Calculated properties

the gas-phase ligand exchange HfF4 + BCl3 → HfClF3 + BCl2F was studied in transition-state theory with Eckart tunneling on CCSD(T)//ωB97X-D3(BJ) (remark: not checked against measurements; overstated, as the saddle lies below the reactants; its basis overbinds saddles with such heavy atoms, so the barrier is probably too low), where its decadic logarithm of the reaction rate constant in cm³ per molecule per second at 100 °C in the high-pressure limit equals -12.2, its decadic logarithm of the reaction rate constant in cm³ per molecule per second at 200 °C in the high-pressure limit equals -12.5, its decadic logarithm of the reaction rate constant in cm³ per molecule per second at 300 °C in the high-pressure limit equals -12.7 and its decadic logarithm of the reaction rate constant in cm³ per molecule per second at 400 °C in the high-pressure limit equals -12.8.
the gas-phase formation of Ta(PH<sub>2</sub>)I<sub>4</sub> and HI from TaI<sub>5</sub> and PH<sub>3</sub> by protonolysis was studied in transition-state theory with Eckart tunneling on ωB97M-V//ωB97X-D3(BJ) (remark: this method missed its lab check on rates), where its decadic logarithm of the reaction rate constant in cm³ per molecule per second at 100 °C in the high-pressure limit equals -23.9, its decadic logarithm of the reaction rate constant in cm³ per molecule per second at 200 °C in the high-pressure limit equals -21.7, its decadic logarithm of the reaction rate constant in cm³ per molecule per second at 300 °C in the high-pressure limit equals -20.2 and its decadic logarithm of the reaction rate constant in cm³ per molecule per second at 400 °C in the high-pressure limit equals -19.1.
Within transition-state theory with Eckart tunneling on r2SCAN-D4//ωB97X-D3(BJ), the ligand-exchange channel of the gas-phase IrCl3 + SiH3N(CH3)2 reaction leading to Ir(N(CH3)2)Cl2 + SiH3Cl (remark: not checked against measurements; needs a change of spin, so may be far slower; overstated, as the saddle lies below the reactants; strong spin-orbit coupling is left out) is found to have a log10 of the high-pressure-limit rate constant (cm³ molecule⁻¹ s⁻¹) for the triplet pathway at 100 °C of -9.5, a log10 of the high-pressure-limit rate constant (cm³ molecule⁻¹ s⁻¹) for the triplet pathway at 200 °C of -9.5, a log10 of the high-pressure-limit rate constant (cm³ molecule⁻¹ s⁻¹) for the triplet pathway at 300 °C of -9.8 and a log10 of the high-pressure-limit rate constant (cm³ molecule⁻¹ s⁻¹) for the triplet pathway at 400 °C of -10.6.
the gas-phase abstraction Rh(MeCp)(chd) + Br → Rh(cyclo[C(CH2)CHCHCHCH])(chd) + HBr (chd: 1,3-cyclohexadiene) was studied in transition-state theory with Eckart tunneling on ωB97M-V//ωB97X-D3(BJ) (remark: not checked against measurements), where its decadic logarithm of the reaction rate constant in cm³ per molecule per second at 100 °C in the high-pressure limit equals -14.0, its decadic logarithm of the reaction rate constant in cm³ per molecule per second at 200 °C in the high-pressure limit equals -13.8, its decadic logarithm of the reaction rate constant in cm³ per molecule per second at 300 °C in the high-pressure limit equals -13.6 and its decadic logarithm of the reaction rate constant in cm³ per molecule per second at 400 °C in the high-pressure limit equals -13.5.
Within transition-state theory with Eckart tunneling on PW6B95-D3(BJ)//ωB97X-D3(BJ), the gas-phase formation of Sn(CH<sub>3</sub>CH<sub>2</sub>O)(CH<sub>3</sub>)<sub>3</sub> and CH<sub>4</sub> from Sn(CH<sub>3</sub>)<sub>4</sub> and CH<sub>3</sub>CH<sub>2</sub>OH by protonolysis (remark: the same calculation in ωB97M-V missed its lab check on rates) is found to have a decadic logarithm of the reaction rate constant in cm³ per molecule per second at 100 °C in the high-pressure limit of -32.7, a decadic logarithm of the reaction rate constant in cm³ per molecule per second at 200 °C in the high-pressure limit of -28.8, a decadic logarithm of the reaction rate constant in cm³ per molecule per second at 300 °C in the high-pressure limit of -26.3 and a decadic logarithm of the reaction rate constant in cm³ per molecule per second at 400 °C in the high-pressure limit of -24.4.
Within transition-state theory with Eckart tunneling on PBE0-D3(BJ)//ωB97X-D3(BJ), the gas-phase formation of Al(C<sub>2</sub>H<sub>5</sub>)<sub>2</sub>(CH<sub>3</sub>S) and C<sub>2</sub>H<sub>6</sub> from Al(C<sub>2</sub>H<sub>5</sub>)<sub>3</sub> and CH<sub>3</sub>SH by protonolysis (remark: the same calculation in ωB97M-V missed its lab check on rates) is found to have a decadic logarithm of the reaction rate constant in cm³ per molecule per second at 100 °C in the high-pressure limit of -13.7, a decadic logarithm of the reaction rate constant in cm³ per molecule per second at 200 °C in the high-pressure limit of -13.9, a decadic logarithm of the reaction rate constant in cm³ per molecule per second at 300 °C in the high-pressure limit of -14.0 and a decadic logarithm of the reaction rate constant in cm³ per molecule per second at 400 °C in the high-pressure limit of -14.1.
the gas-phase reaction Hf(N(CH3)2)3Cp + HOSiH2OSiH2OH → Hf(OSiH2OSiH2OH)(N(CH3)2)2Cp + HN(CH3)2 (path: direct proton transfer from the second OH; second reactant: a molecular model of a pair of neighbouring silanols; surface modeled: silica) was studied in transition-state theory with Eckart tunneling on ωB97M-V//ωB97X-D3(BJ) (remark: not checked against measurements; overstated, as the saddle lies below the reactants), where its decadic logarithm of the reaction rate constant in cm³ per molecule per second at 100 °C in the high-pressure limit equals -11.8, its decadic logarithm of the reaction rate constant in cm³ per molecule per second at 200 °C in the high-pressure limit equals -13.2, its decadic logarithm of the reaction rate constant in cm³ per molecule per second at 300 °C in the high-pressure limit equals -14.1 and its decadic logarithm of the reaction rate constant in cm³ per molecule per second at 400 °C in the high-pressure limit equals -14.7.
Within transition-state theory with Eckart tunneling on r2SCAN-D4//ωB97X-D3(BJ), the gas-phase reaction WCl5 + SiH3OH → W(OSiH3)Cl4 + HCl (second reactant: a molecular model of a lone silanol, in its smallest model; surface modeled: silica) (remark: not checked against measurements; strong spin-orbit coupling is left out) is found to have a decadic logarithm of the reaction rate constant in cm³ per molecule per second at 100 °C in the high-pressure limit of -13.5, a decadic logarithm of the reaction rate constant in cm³ per molecule per second at 200 °C in the high-pressure limit of -13.7, a decadic logarithm of the reaction rate constant in cm³ per molecule per second at 300 °C in the high-pressure limit of -13.8 and a decadic logarithm of the reaction rate constant in cm³ per molecule per second at 400 °C in the high-pressure limit of -13.8.
Within transition-state theory with Eckart tunneling on PBE0-D3(BJ)//ωB97X-D3(BJ), the gas-phase protolysis TiCl4 + HBr → TiBrCl3 + HCl (remark: the same calculation in ωB97M-V missed its lab check on rates) is found to have a decadic logarithm of the reaction rate constant in cm³ per molecule per second at 100 °C in the high-pressure limit of -18.8, a decadic logarithm of the reaction rate constant in cm³ per molecule per second at 200 °C in the high-pressure limit of -17.4, a decadic logarithm of the reaction rate constant in cm³ per molecule per second at 300 °C in the high-pressure limit of -16.4 and a decadic logarithm of the reaction rate constant in cm³ per molecule per second at 400 °C in the high-pressure limit of -15.8.
the gas-phase abstraction pathway from RuCl4 + CH3 to RuCl3 + CH3Cl was studied in transition-state theory with Eckart tunneling on PW6B95-D3(BJ)//ωB97X-D3(BJ) (remark: not checked against measurements; a ground state's spin is unsure; needs a change of spin, so may be far slower; another path, which needs no crossing of spins, may set the rate; overstated, as the saddle lies below the reactants), where its log₁₀(k<sub>∞</sub>/cm³ molecule⁻¹ s⁻¹) at 100 °C for the quartet pathway equals -9.2, its log₁₀(k<sub>∞</sub>/cm³ molecule⁻¹ s⁻¹) at 200 °C for the quartet pathway equals -9.2, its log₁₀(k<sub>∞</sub>/cm³ molecule⁻¹ s⁻¹) at 300 °C for the quartet pathway equals -9.4 and its log₁₀(k<sub>∞</sub>/cm³ molecule⁻¹ s⁻¹) at 400 °C for the quartet pathway equals -9.6.
the vapor-phase conversion of RhCl3 and BBr3 into RhBrCl2 and BBr2Cl by exchange of ligands was studied in transition-state theory with Eckart tunneling on CCSD(T)//ωB97X-D3(BJ) (remark: not checked against measurements; in ωB97M-V at 300 °C it's limited by collisions, so only an upper bound; a ground state's spin is unsure; a lower saddle may exist; overstated, as the saddle lies below the reactants; its basis overbinds saddles with such heavy atoms, so the barrier is probably too low), where its decadic logarithm of the reaction rate constant in cm³ per molecule per second at 100 °C in the high-pressure limit equals -9.7, its decadic logarithm of the reaction rate constant in cm³ per molecule per second at 200 °C in the high-pressure limit equals -9.6, its decadic logarithm of the reaction rate constant in cm³ per molecule per second at 300 °C in the high-pressure limit equals -9.6 and its decadic logarithm of the reaction rate constant in cm³ per molecule per second at 400 °C in the high-pressure limit equals -9.6.